Computed values

[r2SCAN] Re5OsC2 (P-3m1): total magnetic moment per atom = 0.00 Bohr magnetons per atom
[r2SCAN] CsCrBr2Cl (P3121): total magnetic moment per atom = 0.80 Bohr magnetons per atom
[r2SCAN] Ra2GaTaO6 (Fm-3m): total magnetic moment per atom = 0.00 Bohr magnetons per atom
[r²SCAN+rVV10] K2NbVS4 (Pmma): total magnetic moment per atom = 0.00 Bohr magnetons per atom
[r²SCAN+U] NaLaCrOsO6 (P21): total magnetic moment per atom = 0.00 Bohr magnetons per atom
[PBE] Ca5Cu2Cd (I4/mcm): total magnetic moment per atom = 0.00 Bohr magnetons per atom
[r²SCAN+rVV10] La3SnSe3 (I4/mmm): total magnetic moment per atom = 0.00 Bohr magnetons per atom
[r²SCAN+U] Cr2MoO6 (P42/mnm): total magnetic moment per atom = 0.00 Bohr magnetons per atom
[r²SCAN+U+rVV10] KMnMoCl6 (Pmc21): total magnetic moment per atom = 0.00 Bohr magnetons per atom
[r²SCAN+D4] LaMoN3 (P4mm): total magnetic moment per atom = 0.00 Bohr magnetons per atom
[r²SCAN+U] murdochite-type Ni6MnO8 (Fm-3m): total magnetic moment per atom = 0.20 Bohr magnetons per atom
[PBEsol] CoIr2Zn (P-6m2): total magnetic moment per atom = 0.64 Bohr magnetons per atom